BaSrHfTiO6 (F-43m), neutral Sr-on-Hf antisite, 40-atom cell; GGA-PBE; mean outward relaxation of the nearest neighbours around the defect 0.184 Å; maximum host-atom displacement 0.639 Å
C14 Laves phase HfCr<sub>2</sub>; r²SCAN+rVV10 (remark: doubtful: it includes the strain energy of another functional's geometry); formation energy 0.10 eV per atom
monoclinic NbVO<sub>5</sub> (#8), (0 1 0) slab, 9.2 Å film; r²SCAN; mean nearest-neighbour distance 1.735 Å; distance between the top and bottom atomic planes of the slab 8.478 Å; minimum nearest-neighbour distance 1.582 Å
MnFe (P4/mmm), (101) surface, 9.9 Å film; PET-OMat-S (machine-learned potential); surface formation energy 2.51 J/m^2